Calculated properties

TlPb2TaO6 [C2/m] was studied in HSE06, where its theoretical band gap Eg equals 2.50 eV. Experiment gives In(OH)3 (Im-3) a band gap of 5.17 eV. In(OH)3 (indium hydroxide) [R-3, no. 148] was studied in HSE06, where its theoretical band gap Eg equals 4.63 eV. Mn3Cr2Si3O12 [Ia-3d] was studied in HSE06, where its theoretical band gap Eg equals 4.60 eV. Pd6In2Te [P-62m] was studied in HSE06, where its theoretical band gap Eg equals 0.00 eV. CsNiP3O9 [R3, no. 146] was studied in HSE06, where its theoretical band gap Eg equals 6.23 eV. Ca2BiInO6 [R-3, no. 148] was studied in HSE06, where its theoretical band gap Eg equals 2.40 eV. Sm3ReO8 [P21/c, no. 14] was studied in HSE06 (remark: 4f levels left out), where its theoretical band gap Eg equals 3.04 eV. Within HSE06, C9H8F7NSi [P-1, no. 2] is found to have a theoretical band gap Eg of 3.88 eV. Li3Cu3MnO8 [R-3m, no. 166] was studied in HSE06, where its theoretical band gap Eg equals 2.31 eV. Tb3Co4Ge13 [Pm-3n, no. 223] was studied in r²SCAN (remark: 4f levels left out), where its theoretical band gap Eg equals 0.00 eV. NaLiWF6 [C2/c, no. 15] was studied in HSE06, where its theoretical band gap Eg equals 2.11 eV. C13H10N2O [P21, no. 4] was studied in HSE06, where its theoretical band gap Eg equals 3.43 eV. Within HSE06, K2Mn3(HPO3)4 [R-3m, no. 166] is found to have a theoretical band gap Eg of 5.85 eV. Within HSE06, Rb3As2Cl9 [P-3m1, no. 164] is found to have a theoretical band gap Eg of 3.06 eV. Within HSE06, YWO4Br [P-1, no. 2] is found to have a theoretical band gap Eg of 3.75 eV. EuSnSbO6 [P312] was studied in HSE06, where its theoretical band gap Eg equals 3.30 eV.